With vdW-DF-cx, we obtain for the (001) facet of intermetallic MgSc3In (Cmcm) (7.0 Å film) a theoretical bandgap energy of 0.00 eV. With r2SCAN-L, we obtain for intermetallic Ta2Nb5Pd (I4/mmm) a DOS within ~0.4 eV of E_F of 1.038 states/eV per atom. With DFT (PBEsol), we obtain for the (11-20) facet of intermetallic BaNi3 (R-3m) (6.1 Å film) an E_surf of 1.35 J/m^2. Calculations on Ag7Cu2 (R-3) with PET-OMat-S (machine-learned potential) yield a volume per atom of 16.6 Å³/atom.